Within LDA, α-germanium nitride is found to have a formation energy of -0.33 eV per atom. As measured, Ge3N4 (phase not stated) has a formation enthalpy of -61.9 kJ/mol (298 K).
RuCoIrSi6 (P3m1) was studied in PBE, where its density of states within about 0.2 eV of the Fermi level equals 0.363 states/eV per atom.